First-principles data

According to WC, the cobalt nickel silicide CoNi2Si2 in I4/mmm, tetragonal (in the WNi2Si2 lattice) has a density of states within about 0.2 eV of the Fermi level of 0.749 states/eV per atom, a spin polarisation near the Fermi level of -8.47 % and a largest spin moment on one atom of 0.834 μB.
According to GGA-PBEsol, beta1-Cu3Al in Fm-3m has a density of states within about 0.2 eV of the Fermi level of 0.266 states/eV per atom and a mean Fermi velocity of 11.80 10⁵ m/s.
At the AM05 level, the gallium aluminum antimonide GaAlSb2 in Cm, monoclinic (remark: doubtful: it relaxed to a cell whose proportions differ from the given one's by over 8%) shows a density of states within about 0.2 eV of the Fermi level of 0.349 states/eV per atom and a mean Fermi velocity of 9.935 10⁵ m/s.
At the r²SCAN level, InGeP in P63mc shows a density of states within about 0.2 eV of the Fermi level of 0.380 states/eV per atom.
At the optB88-vdW level, epsilon1-copper germanide in Pmmn, orthorhombic (+2% [100] uniaxial strain, lateral dimensions fixed) shows a density of states within about 0.2 eV of the Fermi level of 0.265 states/eV per atom.
At the r²SCAN level, the yttrium copper oxide YCuO3 in Pm-3m, cubic shows a density of states within about 0.2 eV of the Fermi level of 0.199 states/eV per atom, a shear modulus (Hill average) of 95.74 GPa, a Young's modulus (Hill average) of 248.6 GPa, an elastic constant C11 of 381.4 GPa, an elastic constant C12 of 117.1 GPa and an elastic constant C44 of 77.00 GPa.
At the GGA-PBEsol level, intermetallic Sc5Pt4Li in P4/mmm, tetragonal shows a density of states within about 0.2 eV of the Fermi level of 0.698 states/eV per atom.
At the vdW-DF3-opt1 level, intermetallic NiAu3In in I4mm, tetragonal shows a density of states within about 0.2 eV of the Fermi level of 0.546 states/eV per atom.
At the HSE12s level, the yttrium rhenium platinum silicide Y2RePt3Si4 in P-4m2, tetragonal shows a density of states within about 0.2 eV of the Fermi level of 0.277 states/eV per atom.
According to r²SCAN, RuCo4NiGa2 in R-3m has a density of states within about 0.2 eV of the Fermi level of 0.263 states/eV per atom, a spin polarisation near the Fermi level of 43.70 % and a largest spin moment on one atom of 1.607 μB.
At the LDA level, In2Au4SbBi in Fmmm, orthorhombic (remark: doubtful) shows a density of states within about 0.2 eV of the Fermi level of 0.429 states/eV per atom.
At the GAM level, PtCo2Ge2 in P4/mbm shows a density of states within about 0.2 eV of the Fermi level of 0.708 states/eV per atom.